Computed values

- Pt8Zr intermetallic [I4/mmm, #139], at the lattice parameters of Pt8Al: v2-sregTM density of states within about 0.2 eV of the Fermi level 0.865 states/eV per atom
- barium tantalum oxide (Ba2TaO4) [I4/mmm, #139]: LDA density of states within about 0.2 eV of the Fermi level 0.310 states/eV per atom